Simulation summary

Q: What does r²SCAN give for C interface diffusion at the Cu(111) ∥ TaN(0001) CSL interface (WC-type TaN, Ta termination) (matched at 4:3 surface cells, rotated by 30°, TaN strained by -0.6% and -0.6%) (remark: this method missed its lab check; an idealized interface; some host atoms leave their sites in the lowest form)?
A: The activation energy including any defect formation (along [-101]) is 0.36 eV, the activation energy including any defect formation (along [1-21]) is 0.36 eV, the activation energy in the easiest direction minus the bulk's is -0.79 eV and the activation energy in the easiest direction minus the bulk's, plus the segregation energy is -2.82 eV.

Q: What does RPBE on r2SCAN geometries give for the recoil ejection of Ge from the surface of Ge(100)-(2×1), with one Cl on each dimer atom (kick along the outward normal to the Ge atom, which has 4 Ge-Ge bonds to the surface and lies 3.28 Å below the highest atom, 1.28 nm² cell at 0 K) (remark: the same calculation in r2SCAN missed its lab check on differences between elements' cohesive energies)?
A: The frozen-atom removal energy (to take neutral Ge far away with every atom frozen) is 6.02 eV.

Task: estimate the r2SCAN+rVV10 result for a C atom (bonded to 2 H and 2 C) of intact adsorbed (3-aminopropyl)triethoxysilane on F-terminated amorphous SiO2 (4.1 F nm⁻²) (coverage 0.69 per nm²) (remark: one small patch, and a learned potential made the glass; the surface is metastable, as it has a lower form).
Answer: bond length C-H 1.09 Å, shortest bond length C-C 1.52 Å, longest bond length C-C 1.54 Å and height above the adsorbate-free surface's top heavy atom -1.7 Å

Q: What does HSE give for an N vacancy with 2 H atoms added near the interface between Si2N2O and Si(001) (0.2 Å into the Si from interface 1) (remark: one site in one model; the defect moves or rebonds away from this site; the passivant doesn't stay bonded at the defect; not checked against measurements)?
A: The passivation reaction energy (negative if exothermic) exchanging atoms with H2 molecules (Fermi level at mid-gap of Si) is -0.63 eV.

Task: estimate the HSE result for a defect pair of a Be substitutional and a vacancy (Be_C–V_C) in carbon (C) in Fd-3m, No. 227 (net spin 1 μB at charge -1 and 2 μB at charge -2).
Answer: transition level above valence band (-1/-2) 2.67 eV and transition level below conduction band (-1/-2) 2.62 eV

Q: What does HSE give for Pd at an interstitial site (Pd_i) in hafnon (hafnium orthosilicate)?
A: The distance from the Pd atom to its nearest neighbour, Si (charge -4) is 2.31 Å.

Task: estimate the DD-PBE0 on HSE06 geometries result for Mg on Al's site next to a vacancy of N in wurtzite AlN in P63mc (charge -1, spin 1/2, about Cs symmetry).
Answer: net spin on all the Al atoms 0.66 electrons, net spin on all the Mg atoms 0.06 electrons and net spin on all the N atoms 0.28 electrons

Task: estimate the RPBE at r2SCAN's lattice result for B replacing C (B_C) in 4H-silicon carbide in P6_3mc, No. 186 (4H polytype, charge +1, C3v symmetry) (remark: may depend on the cell's size and k-points).
Answer: mean distance from B to 4 Si neighbours (for the defect's B) 1.958 Å

Task: estimate the DFT-LDA result for cation-codoped polar orthorhombic ZrO2 containing Ge (6.25% of cation sites) and Ce (6.25% of cation sites) (stress-free, one quasi-random Zr28Ge2Ce2O64 cell, single domain, axis 1 the long one and 3 along the polarization as counted from fluorite) (remark: not checked against measurements).
Answer: elastic constant C44 66 GPa, elastic constant C55 58 GPa and elastic constant C66 95 GPa

Q: What does PBEsol on r2SCAN geometries give for the recoil ejection of Ga from the surface of adsorbate-free GaSb(110) (kick along the outward normal to the Ga atom, which has 3 Ga-Sb bonds to the surface and lies 0.77 Å below the highest atom, 1.58 nm² cell at 0 K) (remark: not checked against measurements)?
A: The frozen-atom removal energy (to take neutral Ga far away with every atom frozen) is 5.08 eV.

Task: estimate the r2SCAN+rVV10 result for the ligand transfer F* + AlCl(CH3)2 → CH3* + AlFCl(CH3), which hands CH3 to a top Zr atom (originally bonded to 6 F) on β-ZrF4(-111) (1.80 nm² cell) (remark: not checked against measurements).
Answer: adsorption energy before reaction (negative if bound) -1.26 eV, reaction energy (from the separated reactants to the separated products) 0.49 eV, reaction energy (from the separated reactants to the adsorbed products, before desorption) -1.32 eV and desorption energy of the gaseous product 1.81 eV

Q: What does rev-vdW-DF2 give for a 6-atom Sn cluster on Si(111), with one H on each top Si atom (lowest form found, unreacted with the surface) (remark: the same calculation in r2SCAN+rVV10 missed its lab check; includes a change of depth between the clusters; rests on an intact structure that is metastable against reacting with the surface)?
A: The energy to split into adsorbed clusters of 4 and 2 atoms is 3.34 eV.

Q: What does PBEsol ΔSCF on r2SCAN+rVV10 geometries give for a Cl atom (bonded to Ta, and to 2 Mo of the surface; one of 2 alike) of intact adsorbed TaCl5 on bare (110)-oriented molybdenum surface (coverage 0.89 per nm²) (remark: not checked against measurements; at best metastable, as a reacted form is lower)?
A: The core-level Cl 2p3/2 binding-energy shift (relative to Cl bonded to Ta in gaseous TaCl5, a mean over 5 such atoms, after adding the adsorbate-free surface's work function) is -2.00 eV.

Task: estimate the r²SCAN result for an O atom (bonded to 1 Ga and 2 Zn; 2.94 Å from the defect) at an O vacancy holding two H (charge 0; as two H on metals; the missing O was bonded to 1 Ga and 3 Zn; nearest metals Ga at 1.8 Å, Zn at 2.0 Å, Zn at 2.7 Å, Zn at 2.8 Å and Zn at 3.1 Å) in amorphous GaZnO_x (Ga/Zn = 1/5) (remark: not checked against measurements; a learned potential made the glass; with the core hole its sign may differ).
Answer: initial-state O 1s binding-energy shift (relative to its element's mean in the defect-free film) -0.02 eV and initial-state O 1s binding-energy shift (relative to the same atom without the defect) 0.16 eV

Task: estimate the RPBE//r2SCAN+rVV10 result for the ligand transfer F* + AlCl(CH3)2 → Cl* + AlF(CH3)2, which hands Cl to a top Mg atom (originally bonded to 5 F) on (110) facet of MgF2 (1.58 nm² cell) (remark: not checked against measurements; the ligand ends on another atom).
Answer: reaction energy (from the separated reactants to the separated products) 0.32 eV

Task: estimate the transition-state theory on r2SCAN+rVV10 result for the reaction Al-O + H2 → Al-H + H-O of one molecule with one Al-O bond in LaAlO3 (amorphous) (at one 1.78 Å bond picked for a low transition state, with the attacked Al bonded to 4 O, and the leaving O to 3 Al and 1 La at angles of 91°, 92° and 175° to the bond) (remark: not checked against measurements; a learned potential made the glass; may be several orders of magnitude too high; the search is unsure in glasses with a metal; the attacked bond doesn't fully break; no tunnelling or back reaction).
Answer: log10 of the rate constant in s⁻¹ (once the molecule is beside the bond, 25 °C) -3.1 and log10 of the rate per bond in s⁻¹ (in equilibrium with the gas at 1 bar, 25 °C) -9.3

Task: estimate the B3LYP-D4/C-PCM result for the transition state in the aqueous cleavage of the Ge-H bond of Ge(GeH3)(SiH3)2-H (a cluster model of SiGe) by OH⁻ (3 further explicit waters, etchant at 1 mol/L, direct path with no adduct; at this point: Ge-O forms, Ge-H breaks and H transfer).
Answer: Ge-H distance (bond to the leaving group) 2.261 Å, magnitude of the imaginary frequency 702 cm-1, Ge-O distance (forming bond) 1.918 Å and angle between the forming bond and the bond to the leaving group 174 degrees

Task: estimate the HSE result for interstitial Ti in zinc-blende GaAs in F-43m (charge +2, spin 1, about C3v symmetry, nucleus: As with 4 Ga at 2.48 to 2.52 Å and 1 Ti at 2.87 Å, 2.87 Å from the atom with the most spin, mean of 3 alike) (remark: the isotropic part lacks core polarization; in a test radical the isotropic part was over 25% off the all-electron value).
Answer: isotropic ⁷⁵As hyperfine coupling a 3.82 MHz and axial ⁷⁵As hyperfine coupling b (A∥ = a + 2b) 10.7 MHz

Q: What does binary-encounter-Bethe (BEB) theory on G0W0 levels//ωB97X-D3(BJ) give for gaseous Hf(OH) (name: hydroxohafnium) (remark: not checked against measurements)?
A: The peak total electron-impact ionization cross section is 8.99 Å² and the electron energy at the peak of the ionization cross section is 53 eV.

Task: estimate the HISS result for a defect pair of Al replacing Ga and an O vacancy (Al_Ga–V_O) in β-gallium(III) oxide (on the O site with 3 Ga neighbours at a mean 1.91 Å and the Ga site with 6 O neighbours at a mean 2.00 Å, net spin 1 μB at charge +1 and 0 μB at charge 0, in a metastable form at charge 0) (remark: one charge is never the lowest (negative U); the pair isn't bound at some charges; the host also self-traps holes; such values missed their lab check).
Answer: vertical emission energy if radiative (hole capture at charge 0) 1.35 eV and vertical photoionization energy (hole release from charge +1) 5.03 eV

Q: What does harmonic transition-state theory on r2SCAN+rVV10//rev-vdW-DF2 give for the reaction Al(dmap)Cl2* → Al(dmap)Cl* + Cl* on Al-terminated NiAl(100) (dmap: 1-dimethylamino-2-propoxide) (remark: the same calculation in rev-vdW-DF2 missed its lab check on barriers)?
A: The log10 of the forward rate constant in s⁻¹ (200 °C) is 11.7, the log10 of the forward rate constant in s⁻¹ (300 °C) is 11.8, the log10 of the forward rate constant in s⁻¹ (400 °C) is 11.9, the log10 of the backward rate constant in s⁻¹ (300 °C, per site at unit coverages) is 10.3 and the log10 of the reaction probability per collision from the gas (300 °C) is 0.0.

Q: What does HSE give for polar o-HfO2 co-doped with cation-site Gd (12.5%) and anion-site F (6.25%) (stress-free, one quasi-random Hf28Gd4O60F4 cell, single domain, axis 1 the long one and 3 along the polarization as counted from fluorite) (remark: not checked against measurements)?
A: The piezoelectric constant d33 is -1.5 pm/V, the piezoelectric constant d31 is -2.8 pm/V, the piezoelectric constant d32 is -1.3 pm/V, the piezoelectric constant d15 is -2.7 pm/V, the piezoelectric constant d24 is 6.3 pm/V and the piezoelectric constant d33,f of a clamped film (along c) is -2.79 pm/V.

Q: What does detailed balance with unit sticking on RPBE//rev-vdW-DF2 give for CH3CHCH2 adsorbed on Ir(100) (remark: the same calculation in rev-vdW-DF2 missed its lab check on binding energies)?
A: The log10 of the desorption rate constant in s⁻¹ (200 °C) is 10.6, the log10 of the desorption rate constant in s⁻¹ (300 °C) is 11.8 and the log10 of the desorption rate constant in s⁻¹ (400 °C) is 12.6.

Task: estimate the HISS result for interstitial O in amorphous In-Zn oxide (In:Zn = 1:1) (remark: a learned potential made the glass; not checked against measurements; it may sooner change its charge at most sites; a lower hop is often missed; the sites that gave a value needn't be typical).
Answer: standard deviation over sites of the lowest single-hop barrier (charge -2, the spare oxide ion moves on) 0.34 eV